monoclinic HfO2 (P21/c), Ca on Hf's site next to S on O's site, charge -2, on the O site with 3 Hf at 2.04 to 2.14 Å by DFT-r2SCAN (remark: such values missed their lab check, which had only other elements; the frozen core may make Hf's shifts 10 to 20% too large) => initial-state Hf 4f BE shift vs. pristine bulk (one atom, 2.7 Å from defect center) -0.49 eV, initial-state Hf 4f BE shift vs. pristine bulk (one atom, 2.8 Å from defect center) -0.49 eV, initial-state Hf 4f BE shift vs. pristine bulk (one atom, 4.0 Å from defect center) -0.28 eV
Hf1 O4 Zr1 (Pc), fluorine dopant on an oxygen site paired with an yttrium dopant on a hafnium site (F(O)–Y(Hf)), ferroelectric orthorhombic phase with alternating (001) planes of Hf and Zr, q = 0, at the O site neighboring 2 Hf at 2.04–2.13 Å and 1 Zr at 2.17 Å by DFT-r2SCAN (remark: such values missed their lab check, which had only other elements; the frozen core may make Hf's shifts 10 to 20% too large) => initial-state Hf 4f BE shift vs. pristine bulk (one atom, 3.0 Å from defect center) 0.18 eV